Calculated properties

1. Bi4 Mg1 O28 P8 [P1, triclinic]: r2SCAN occupation n_2p per O atom 5.0, band center ε_2p − EF of occupied O states -3.32 eV
2. Sr2ZnNbO6 [C2/m]: r2SCAN occupation n_3d per Zn atom 9.8, band center ε_3d − EF of occupied Zn states -4.93 eV, occupation n_4d per Nb atom 2.6, band center ε_4d − EF of occupied Nb states -3.52 eV, occupation n_2p per O atom 5.1, band center ε_2p − EF of occupied O states -2.00 eV
3. Ag1 Au4 Ca2 Si3 [P4̄m2, tetragonal]: r2SCAN occupation n_4d per Ag atom 9.8, band center ε_4d − EF of occupied Ag states -4.93 eV, occupation n_5d per Au atom 9.6, band center ε_5d − EF of occupied Au states -5.44 eV, occupation n_3p per Si atom 3.4, band center ε_3p − EF of occupied Si states -3.46 eV
4. Au3 Ba2 Pd1 Zn4 [P4̄m2, tetragonal]: r2SCAN occupation n_3d per Zn atom 10, band center ε_3d − EF of occupied Zn states -7.49 eV
5. Al3 Ca3 Ga1 [C2/m, monoclinic]: r2SCAN occupation n_4s per Ga atom 1.2, band center ε_4s − EF of occupied Ga states -6.63 eV, occupation n_4p per Ga atom 2.7, band center ε_4p − EF of occupied Ga states -2.58 eV, occupation n_3p per Al atom 2.7, band center ε_3p − EF of occupied Al states -1.87 eV
6. La5P4O [I4]: r2SCAN+rVV10 occupation n_2p per O atom 4.8, band center ε_2p − EF of occupied O states -4.20 eV
7. In1 Si1 Ti6 [P6̄m2, hexagonal]: r2SCAN occupation n_3p per Si atom 3.3, band center ε_3p − EF of occupied Si states -3.20 eV
8. Co1 F6 Fe1 Na1 [P3̄1c, trigonal]: r2SCAN+U occupation n_3d per Co atom 7.1, barycentre of the filled part of the Co 3d band referenced to the valence band edge Ev -2.03 eV, occupation n_3d per Fe atom 5.5, barycentre of the filled part of the Fe 3d band referenced to the valence band edge Ev -6.52 eV, occupation n_2p per F atom 5.7, barycentre of the filled part of the F 2p band referenced to the valence band edge Ev -3.70 eV
9. Ag1 Cu1 F6 K2 [Fm3̄m, cubic]: r2SCAN+U occupation n_2p per F atom 5.7, barycentre of the filled part of the F 2p band referenced to the valence band edge Ev -3.69 eV
10. K2RhBr5 [Cmcm]: r2SCAN+rVV10 occupation n_3p per K atom 6.0, barycentre of the filled part of the K 3p band referenced to the valence band edge Ev -12.46 eV, occupation n_4d per Rh atom 7.8, barycentre of the filled part of the Rh 4d band referenced to the valence band edge Ev -1.89 eV, occupation n_4p per Br atom 5.4, barycentre of the filled part of the Br 4p band referenced to the valence band edge Ev -2.01 eV
11. Al3 B1 C1 [P6₃/mmc, hexagonal]: r2SCAN occupation n_3p per Al atom 1.6, occupation n_2p per B atom 3.2, barycentre of the filled part of the B 2p band referenced to the valence band edge Ev -3.26 eV, occupation n_2p per C atom 3.9, barycentre of the filled part of the C 2p band referenced to the valence band edge Ev -4.22 eV
12. Br2 Se1 [Fd3̄m, cubic]: r2SCAN+rVV10 occupation n_4p per Se atom 3.8, band center ε_4p − EF of occupied Se states -3.03 eV, occupation n_4p per Br atom 5.1, band center ε_4p − EF of occupied Br states -2.48 eV
13. Cs1 Nb6 S8 [P3̄, trigonal]: r2SCAN occupation n_5p per Cs atom 5.9, band center ε_5p − EF of occupied Cs states -9.74 eV, occupation n_4d per Nb atom 4.2, band center ε_4d − EF of occupied Nb states -3.05 eV, occupation n_3p per S atom 4.5, band center ε_3p − EF of occupied S states -4.60 eV
14. Au2 Ba1 In2 [C2/m, monoclinic]: r2SCAN occupation n_5p per Ba atom 6.0, band center ε_5p − EF of occupied Ba states -13.99 eV, occupation n_5d per Au atom 9.7, band center ε_5d − EF of occupied Au states -4.69 eV, occupation n_5s per In atom 1.4, band center ε_5s − EF of occupied In states -5.50 eV
15. Ga3 Ir4 Mn1 Y2 [P4̄m2, tetragonal]: r2SCAN occupation n_4s per Ga atom 1.2, band center ε_4s − EF of occupied Ga states -7.38 eV, occupation n_4p per Ga atom 2.3, band center ε_4p − EF of occupied Ga states -3.55 eV
16. As6 Mn1 Pd1 [C2/m, monoclinic]: r2SCAN occupation n_3d per Mn atom 5.7, band center ε_3d − EF of occupied Mn states -3.10 eV, occupation n_4d per Pd atom 9.0, band center ε_4d − EF of occupied Pd states -4.35 eV, occupation n_4s per As atom 1.7, band center ε_4s − EF of occupied As states -11.39 eV
17. Ag1 Bi2 F12 [P1̄, triclinic]: r2SCAN+rVV10 occupation n_2p per F atom 5.5, barycentre of the filled part of the F 2p band referenced to the valence band edge Ev -2.50 eV
18. Ba1 Cu1 Rh1 Sb2 [P4/nmm, tetragonal]: r2SCAN occupation n_5p per Ba atom 6.0, band center ε_5p − EF of occupied Ba states -13.35 eV, occupation n_4d per Rh atom 8.5, band center ε_4d − EF of occupied Rh states -2.44 eV, occupation n_3d per Cu atom 9.8, band center ε_3d − EF of occupied Cu states -2.78 eV
19. Nd1 O14 P5 [P2₁/c, monoclinic]: r2SCAN occupation n_5d per Nd atom 1.1, barycentre of the filled part of the Nd 5d band referenced to the valence band edge Ev -3.63 eV, occupation n_3p per P atom 1.1, barycentre of the filled part of the P 3p band referenced to the valence band edge Ev -5.90 eV, occupation n_2p per O atom 4.9, barycentre of the filled part of the O 2p band referenced to the valence band edge Ev -2.99 eV
20. Ni5 O16 P4 [P1̄, triclinic]: r2SCAN+U occupation n_3d per Ni atom 8.1, barycentre of the filled part of the Ni 3d band referenced to the valence band edge Ev -2.85 eV, occupation n_3p per P atom 1.0, barycentre of the filled part of the P 3p band referenced to the valence band edge Ev -5.40 eV, occupation n_2p per O atom 5.1, barycentre of the filled part of the O 2p band referenced to the valence band edge Ev -3.35 eV
21. Mn1 Nb3 [Fm3̄m, cubic]: r2SCAN occupation n_4d per Nb atom 4.3, band center ε_4d − EF of occupied Nb states -1.85 eV, occupation n_3d per Mn atom 5.6, band center ε_3d − EF of occupied Mn states -2.25 eV
22. C12H13N3O5 [P-1]: r2SCAN+rVV10 occupation n_2p per C atom 2.8, barycentre of the filled part of the C 2p band referenced to the valence band edge Ev -4.63 eV, occupation n_1s per H atom 0.6, barycentre of the filled part of the H 1s band referenced to the valence band edge Ev -5.53 eV, occupation n_2p per O atom 4.6, barycentre of the filled part of the O 2p band referenced to the valence band edge Ev -3.49 eV
23. Al1 Cs2 N5 O15 [P3₁21, trigonal]: r2SCAN occupation n_2p per O atom 4.5, barycentre of the filled part of the O 2p band referenced to the valence band edge Ev -3.16 eV
24. Ba1 Br5 Tl1 Zn1 [C2/c, monoclinic]: r2SCAN+rVV10 occupation n_6s per Tl atom 2.0, barycentre of the filled part of the Tl 6s band referenced to the valence band edge Ev -3.10 eV, occupation n_6p per Tl atom 0.7, occupation n_5p per Ba atom 6.0, barycentre of the filled part of the Ba 5p band referenced to the valence band edge Ev -11.23 eV, occupation n_3d per Zn atom 10